r²SCAN predicts that B33 ZrNi (001) (Cmcm, #63) (d_slab = 8.1 Å) (remark: doubtful: it includes the strain energy of another functional's geometry) has a γ_surf of 2.05 J m-2.